Simulation summary

Within r2SCANh, orthorhombic Y2TiO5 (space group #62) is found to have a calculated band-gap energy of 4.86 eV.

BaAu2Ge2 (space group #139) was studied in anisotropic Eliashberg theory in PBEsol, where its superconducting transition temperature from anisotropic Eliashberg theory equals 1.9 K.

Ni2AlP2 (space group #139) was studied in DFT-r2SCAN, where its calculated band-gap energy equals 0.00 eV.

Lu2HfRe5Al (space group C2/m) was studied in DFT-r2SCAN, where its E_f equals -0.41 eV atom⁻¹.